DFT results

crystal, method, remark, highest Γ-point phonon frequency [cm^-1]
B2 CoFe, r2SCAN, without LO-TO splitting, 279